Simulation summary

Crystal; Case; Method; Remark; Calculated max. energy gap near E_F [eV]; Calculated energy gap between occupied and unoccupied states [eV]; experimental value
9R-zinc monosulfide; neutral Zn-site vacancy (V_Zn) (site 1 of 3), 24 atoms per supercell; DFT-PBE; doubtful: the moment doesn't fit the electron count, so bands are partly filled on this k-mesh; 2.029; 0.000; undoped ZnS (phase not stated): band gap 3.7 eV (0 K)